Simulation summary

formula	space group	case	method	net magnetic moment μ [Bohr magnetons per atom]
tetragonal Mo1 Nb1 Pt6	#123	biaxially strained by -1.5% in the (001) plane, cell otherwise fixed	r2SCAN meta-GGA	0.37